According to r2SCAN meta-GGA, Tb2AuAl6Si4 in R-3m, #166 has a mean interband ε2 from 800 to 2500 nm of 17.

According to r2SCAN meta-GGA, Co6RhPt in P-6m2, #187 has a mean interband ε2 from 800 to 2500 nm of 36.

According to HSE06 hybrid DFT, FrBiCl14 in P1 has a computed least direct gap of 3.51 eV, a computed band gap with spin-orbit coupling of 3.35 eV and a computed least direct gap with spin-orbit coupling of 3.42 eV.

According to r2SCAN meta-GGA, AgMg3Se4 in Pm-3m, #221 has a mean Bader charge (Ag) of 0.43 e, a mean Bader charge (Mg) of 1.69 e and a mean Bader charge (Se) of -1.37 e.

According to r2SCAN meta-GGA, Sc3Ni3In in Cmcm, #63 has an interband ε2 (3 eV) of 12 and an interband ε2 (5 eV) of 6.9.

At the r2SCAN meta-GGA level, Mg4Rh2Ag in R-3m shows a permittivity at 633 nm (ε1) of -11 and a permittivity at 633 nm (ε2) of 14.

At the r2SCAN+rVV10 level, Ba2AgAuSb2 in P-6m2 shows an interband ε2 (3 eV) of 8.1 and an interband ε2 (5 eV) of 6.3.

At the r2SCAN meta-GGA level, K3Sm(PO4)2 in P2_1/m, #11 shows an elastic constant (C46) of -0.8 GPa.